Crystal & Symmetry & Theory & Result \\
\hline
Ge$_{2}$TeS & #11 & r²SCAN & total magnetic moment per atom 0.00 Bohr magnetons per atom \\
NaCdBi(011) surface & #62 & r²SCAN+rVV10 & workfunction 3.16 eV \\